crystal & space group & system & theory & remark & result \\
\hline
H interstitial close to the Si(001)/HfSiO$_4$ interface & - & 0.2 Å into the amorphous HfSiO4 from interface 2, the lower (001) face of Si against HfSiO4, bonded to 2 Si at charge +1, bonded to 1 Si at charge -1 & hybrid DFT (HSE06) & one site in one model & net spin moment (charge state 0) 1 μB; length of the H atom's shortest bond, to Si (charge state 0) 1.478 Å; intrinsic atomic orbital (IAO) charge of the H atom (charge state 0) -0.13 e; largest Hirshfeld spin of one atom, on Si (charge state 0) 0.47 μB \\
the reaction CH3CH(CH3)OH* → CH3CH(CH3)O* + H* on Ru(0001) precovered with 1.9 (MeCp) per nm² & - & 1.59 nm² cell & RPBE//rev-vdW-DF2 & any barrier to entering the layer is left out & energy of the transition state relative to the gas-phase reactant 0.93 eV \\
RuO$_2$ (ruthenia) & P4$_2$/mnm & diffusion of interstitial Ar, along [001], the fastest diffusion direction & r2SCAN+rVV10 + harmonic transition-state theory on rescaled r2SCAN geometries and vibrations & not checked against measurements; run without spin, though r2SCAN would give the crystal moments; the small cell strains the interstitial, raising its energy; most of the impurity would be trapped at vacancies, so a measured diffusivity would be lower; reaching this path from the most stable site may cost more & log10 of the diffusivity in m²/s (100 °C) -14.6; log10 of the diffusivity in m²/s (400 °C) -11.5; log10 of the diffusivity in m²/s (800 °C) -10.1; activation energy of diffusion (Arrhenius slope at 400 °C) 0.50 eV; log10 of the diffusion prefactor D0 in m²/s (400 °C) -7.7 \\
gas-phase dissociative ionization e⁻ + MnCp(CO)(NCMe) → MnCp(NCMe)⁺ (rearranged) + CO + 2 e⁻ & - & NCMe: acetonitrile & PBE0-D3(BJ)//ωB97X-D3(BJ) & not checked against measurements; a ground state's spin is unsure & thermochemical threshold energy at 0 K 5.62 eV \\
O vacancy complexed with 2 H near the Al$_2$O$_3$/Ga-terminated GaAs(001) heterointerface & - & 0.1 Å into the amorphous Al2O3 from interface 1, the upper cation-terminated (001) face of GaAs against Al2O3 & DFT (r2SCAN) & one site in one model; this method missed its lab check & O-H bond length (charge state +2) 0.979 Å; harmonic O-H stretch wavenumber (charge state +2) 3476 cm-1; anharmonic O-H stretch wavenumber (charge state +2) 3221 cm-1; harmonic O-D stretch wavenumber (charge state +2) 2531 cm-1; anharmonic O-D stretch wavenumber (charge state +2) 2397 cm-1 \\
InGaZnO$_4$ (indium gallium zinc oxide) & P2/m & N$_\text{O}$–N$_\text{O}$ complex, Ga and Zn ordered in rows, charge +2, spin 1, on the O site with 2 Ga and 2 Zn at a mean 1.99 Å and the O site with 3 In and 1 Zn at a mean 2.12 Å, about C1 symmetry, nucleus: Zn with 3 O at 1.96 to 2.00 Å and 1 N at 2.08 Å, 2.83 Å from the atom with the most spin & hybrid DFT (HSE06) & the ground state is unsure; the isotropic part lacks core polarization & principal ⁶⁷Zn hyperfine value (smallest in size) 25.9 MHz; principal ⁶⁷Zn hyperfine value (middle in size) 26.6 MHz; principal ⁶⁷Zn hyperfine value (largest in size) 33.9 MHz \\
uncovered (110) face of tungsten & - & O atom (bonded to C and Si) of intact adsorbed Si(OEt)4, at a coverage of 0.88/nm² & r2SCAN ΔSCF on r2SCAN+rVV10 geometries & not checked against measurements; partly dissociated, with a bond stretched by over 18%; at best metastable, as a reacted form is lower & initial-state part of the O 1s shift (relative to O bonded to C and Si in gaseous Si(OEt)4, after adding the adsorbate-free surface's work function) 1.57 eV \\
α-AlF$_3$(11$\bar{2}$0) slab & - & ligand transfer F* + SiHCl(CH3)2 → Cl* + SiHF(CH3)2, which hands Cl to a top Al atom (originally bonded to 5 F), 1.39 nm² surface cell & rev-vdW-DF2//r2SCAN+rVV10 & r2SCAN+rVV10 missed its lab check on barriers; a lower path may exist & activation barrier (from the adsorbed state) 0.77 eV; transition-state energy (relative to the separated reactants) -0.12 eV; reverse barrier (from the adsorbed products) 0.43 eV \\
O-site N near the a-Al$_2$O$_3$/a-InGa$_3$Zn$_2$O$_8$ interface & - & mixed Al/Ga coordination (2 Al, 1 Ga), 1.2 Å inside a-Al$_2$O$_3$ from interface 1 & hybrid DFT (HSE06) & one site in one model; not converged with the cell's size; this method missed its lab check & transition level above valence band of amorphous InGa3Zn2O8 (+1/0) 1.95 eV; transition level below conduction band of amorphous InGa3Zn2O8 (+1/0) 0.91 eV; transition level above valence band of amorphous Al2O3 (+1/0) 1.67 eV; transition level below conduction band of amorphous Al2O3 (+1/0) 3.77 eV \\
Si (elemental silicon) & - & Pt$_\text{Si}$–Sn$_\text{Si}$ complex, charge 0, atom: Si with 3 Si at 2.32 to 2.36 Å and 1 Pt at 2.33 Å, 2.3 Å from the defect & r2SCAN ΔSCF & such values missed their lab check; the ground state's spin is unsure; one k-point can split like atoms by about 0.3 eV; the frozen core may make Si's shifts 10 to 20% too large & core-level Si 2p binding-energy shift (relative to the perfect crystal) -0.64 eV; initial-state part of the Si 2p shift (relative to the perfect crystal) -0.57 eV; final-state (screening) part of the Si 2p shift (relative to the perfect crystal) -0.07 eV \\
beta-Ga$_2$O$_3$ (010) (clean surface) & - & C atom (bonded to 3 H and N; one of 8 alike) of intact adsorbed Hf(NMe2)4, at a coverage of 0.73/nm² & r2SCAN ΔSCF on r2SCAN+rVV10 geometries & not checked against measurements; the surface is metastable, as it has a lower form; partly dissociated, with a bond stretched by over 18%; a bond of the surface opens & core-level C 1s binding-energy shift (relative to C bonded to 3 H and N in gaseous Hf(NMe2)4, a mean over 8 such atoms) 0.50 eV; initial-state part of the C 1s shift (relative to C bonded to 3 H and N in gaseous Hf(NMe2)4, a mean over 8 such atoms) 1.61 eV; final-state (screening) part of the C 1s shift (relative to C bonded to 3 H and N in gaseous Hf(NMe2)4, a mean over 8 such atoms) -1.11 eV \\
alpha-Al2O3 & R-3c & La on Al's site next to Si on Al's site, charge -1, atom: Si with 3 O at 1.69 to 1.72 Å, part of the defect & DFT (r2SCAN) & - & Bader charge of Si (ground state) 1.75 e \\
amorphous In-Ga-Zn-O (In:Ga:Zn = 5:1:3) & - & Zn atom (with a share of the trapped electrons; neighbours O at 2.00, 2.02 and 2.03 Å; nearest metal Ga at 2.46 Å; 1.57 Å from the defect) at an O vacancy (charge 0; the missing O was bonded to 1 In, 1 Ga and 1 Zn; nearest metals Ga at 1.4 Å, Zn at 1.6 Å, In at 2.1 Å, Zn at 3.3 Å and Zn at 3.4 Å) & DFT (r2SCAN) & not checked against measurements; a learned potential made the glass; with the core hole its sign may differ & initial-state Zn 1s binding-energy shift (relative to its element's mean in the defect-free film) 0.70 eV; initial-state Zn 1s binding-energy shift (relative to the same atom without the defect) 0.76 eV \\
(101) surface of α-cristobalite SiO$_2$ with a single-silanol density of 4.9 nm⁻² & - & Si atom (in C8H23OSb2Si2; bonded to 3 C and Sb; one of 2 alike) of the adsorbed product of the step O-Sb(OEt)2* + Sb(SiMe3)3 → O-Sb(OEt)(Sb(SiMe3)2)* + SiMe3(OEt) (earlier: Sb(OEt)3 binds at O-H and loses OEt as EtOH), at a coverage of 0.61/nm² & r2SCAN+rVV10 & the product may have lower forms & shortest bond length Si-C 1.87 Å; longest bond length Si-C 1.88 Å; bond length Si-Sb 2.59 Å; height above the adsorbate-free surface's top heavy atom 2.8 Å \\
diffusion of the pair of substitutional S and a vacancy on Ni sites along the Σ5 (310)[001] symmetric tilt grain boundary in fluorite NiSi2 & - & - & DFT (r2SCAN) & not checked against measurements; the defect's lowest form includes an antisite, and might come apart & segregation energy from the same defect in bulk NiSi2 (negative if bound) -2.99 eV \\
bimolecular gas-phase abstraction step CH$_3$ + Si(OCH$_3$)$_4$ → CH$_4$ + Si(OCH$_2$)(OCH$_3$)$_3$ & - & - & ωB97M-V//ωB97X-D3(BJ) & this method missed its lab check on activation energies & activation enthalpy at 298 K (from separated reactants, doublet path) 43.5 kJ/mol \\
NiAl3 & Pnma & cementite-type structure, axes c < a < b, in shear on (010) along [001], other stresses relaxed & DFT (r2SCAN) & this method missed its lab check & ideal shear strength (first peak of the true stress) 9.20 GPa; ratio of the ideal strength to the shear modulus 0.101 \\
(Mg, Ta) co-doped layered hexagonal GaN with 4.17% Mg and 2.08% Ta on the cation sites, layers held flat & - & σ = 0, single SQS configuration, Ga$_{45}$Mg$_2$TaN$_{48}$ & DFT-LDA & not checked against measurements & energy relative to the wurtzite phase 427.0 meV per formula unit \\
initially bare monoclinic ZrO2(-111), after adsorbing 3.0 HCl per nm² & - & removal of one surface atom as H2O(g), 1.33 nm² cell & RPBE//r2SCAN+rVV10 & not checked against measurements; a rebuilt layer, which a real surface needn't reach; an upper bound & removal energy (at the easiest site found, with any ligands taken from the surface) 0.73 eV \\
amorphous In-Ga-Zn-O (In:Ga:Zn = 2:1:2) & - & Ga atom (bonded to 4 O; 3.73 Å from the defect) at an O vacancy holding two H (charge 0; as two H on metals; the missing O was bonded to 1 In, 1 Ga and 1 Zn; nearest metals Ga at 1.7 Å, Zn at 2.1 Å, In at 2.2 Å, Zn at 3.4 Å and Ga at 3.5 Å) & DFT (r2SCAN) & not checked against measurements; a learned potential made the glass; with the core hole its sign may differ & initial-state Ga 1s binding-energy shift (relative to its element's mean in the defect-free film) -0.07 eV; initial-state Ga 1s binding-energy shift (relative to the same atom without the defect) -0.01 eV \\
lone Co adatom on the Bi-alloyed Ta(110) surface, with Bi in 25% of top-layer sites & - & - & r2SCAN+rVV10 & the adatom is metastable, as it's lower once it enters or rearranges the surface; probably depends on the cell's size; functionals disagree on its spin; the added element's arrangement is assumed & distance to the nearest Ta atom (at its lowest site) 2.39 Å; height above the clean surface's outermost atom (at its lowest site) 0.58 Å; Bader charge (at its lowest site) -0.60 e; magnitude of its Hirshfeld spin moment (at its lowest site) 1.38 μB \\
aqueous cleavage of the Ti-O bond of Ti(OSiH$_3$)$_2$(OH)-OSiH$_3$ (a cluster model of a silicate of Ti) by water & - & pure-water hydrolysis, 3 explicit water molecules added & ωB97M-V/C-PCM//B3LYP-D4 & this method missed its lab check; the metal has fewer neighbors than in many solids, so may react far more easily than its film; the metal may hold too few waters; ωB97M-V's barriers on metals are below measured ones; forms with a further bridge, which can be much lower, were left out & Gibbs energy barrier at 25 °C (largest rise from the reactants or any minimum reached first) 48.8 kJ/mol; log10 of the Eyring rate per bond in s⁻¹ (25 °C, in pure water) 4.2 \\
HF adsorbed on silicon-terminated IrSi(011) (lattice axes b < a < c) with a precoverage of 5.1 F per nm² & - & surface cell area 1.57 nm² & rev-vdW-DF2 & this method missed its lab check on clean surfaces & adsorption energy (negative if bound) -0.32 eV; change in adsorption energy from the clean surface (positive if weaker) 0.01 eV \\
ZrO$_2$ (polar orthorhombic Pca2₁) doped with Sc on 12.5% of the cation sublattice and charge-balanced by vacancies on 3.12% of O sites & - & (001) film under +2% biaxial strain, one quasirandom Zr$_{28}$Sc$_4$O$_{62}$ supercell, lowest of the unconstrained polarization-reversal paths found, 32 f.u. reversed & DFT-LDA & not checked against measurements; the polar phase is strongly distorted; its saddle is one of uniform reversal & switching barrier 10.1 meV per formula unit \\
Al(N(CH3)2)3F adsorbed on Al-terminated D023-ZrAl3(110) & - & - & rev-vdW-DF2 & - & shortest bond from adsorbate Al to surface Al 3.02 Å; shortest bond from adsorbate N to surface Al 2.02 Å; longest Al-N bond length within the adsorbate 2.04 Å; longest C-N bond length within the adsorbate 1.50 Å; Al-F bond length within the adsorbate 1.71 Å \\
hexagonal La2O3 & P-3m1 & Cu on La's site, net spin 1 μB at charge -1 and 0 μB at charge -2 & HISS & it has rearranged away from the named sites; such values missed their lab check & relaxation energy (charge -1, from the geometry of charge -2) 1.75 eV; relaxation energy (charge -2, from the geometry of charge -1) 2.25 eV \\
amorphous gallium zinc oxide with an atomic Ga:Zn ratio of 1:2 & - & O atom (neighbours Ga at 1.84 Å (which has 4 O), Zn at 1.91 Å (4 O), Ga at 1.94 Å (5 O)), quenched sample no. 4, free of defects, convolved with a 1 eV broadening function, energies calibrated on the observed peak of ZnO & LAK with a full core hole on r2SCAN geometries & not checked against measurements; a learned potential made the glass & peak cross-section of the O K-edge absorption (the only peak) 1.00 Mb \\
baddeleyite-type hafnium(IV) oxide & - & Si$_\text{Hf}$–Zr$_\text{Hf}$ complex, charge -1, spin 1/2, about C1 symmetry, nucleus: O with 1 Si at 1.67 Å and 2 Hf at 2.10 to 2.18 Å, 1.67 Å from the atom with the most spin & r2SCAN on HSE06 geometries & in a test radical the isotropic part was over 25% off the all-electron value & isotropic ¹⁷O hyperfine coupling a -50.2 MHz; axial ¹⁷O hyperfine coupling b (A∥ = a + 2b) -8.96 MHz \\
TiAlN$_2$ & I4$_1$/amd & Cd$_\text{i}$ defect, ordered alloy & optB86b-vdW on r2SCAN geometries & not checked against measurements; a lower, disordered structure isn't counted; it pushes an atom of Ti off its site & solution energy (against bulk Cd) 12.02 eV \\
NH$_3$-assisted hydrolysis of the Si–N bond in the silicon nitride cluster model Si(NH$_2$)(OH)$_2$-NH$_2$ in aqueous solution & - & associative pathway, 3 additional explicit waters, etchant concentration 1 mol/L & ωB97M-V/C-PCM//B3LYP-D4 & this method missed its lab check; ωB97M-V's Si-N barriers are far below those from measured etch rates & Gibbs energy barrier at 25 °C (largest rise from the reactants or any minimum reached first) 57.8 kJ/mol; log10 of the Eyring rate per bond in s⁻¹ (25 °C, 1 mol/L of etchant) 2.7 \\
amorphous Ga-Zn oxide (Ga:Zn = 1:1) & - & Ga atom (bonded to 4 O; 3.53 Å from the defect) (the higher in shift of 2 such) at an O vacancy with one H 2.4 Å away (charge -1; as H on metal; the missing O was bonded to 1 Ga and 2 Zn; the metals nearest to the vacant site are Ga at 1.4 Å, Zn at 1.6 Å, Zn at 1.7 Å, Ga at 3.3 Å and Ga at 3.4 Å) & DFT (r2SCAN) & not checked against measurements; a learned potential made the glass; metals trap two of the electrons; without the cell's charged background, about 0.2 eV higher per unit of positive charge; with the core hole its sign may differ & initial-state Ga 1s binding-energy shift (relative to its element's mean in the defect-free film) 0.16 eV; initial-state Ga 1s binding-energy shift (relative to the same atom without the defect) -0.05 eV \\
AlAs (aluminium arsenide) & - & Al$_\text{As}$ defect, N↑ − N↓ equivalent to 1 μB at q = -1 and 0 μB at q = -2 & hybrid DFT (HSE06) & the carrier changes its orbital on the way; such barriers missed their lab check, and real ones can be far lower & classical capture barrier from the configuration-coordinate curves (electron capture at charge -1) 0.04 eV; Marcus capture barrier (electron capture at charge -1) 0.04 eV; Marcus capture barrier (hole capture at charge -2) 1.59 eV \\